First-principles data

Task: estimate the rSCAN result for monoclinic ordered AlAs0.25P0.25Sb0.5 (Pm, #6) (remark: doubtful: it includes the strain energy of another functional's geometry).
Answer: ΔE_mix vs. Pmn21 Al2AsSb and Pmn21 Al2PSb 1.544 meV per atom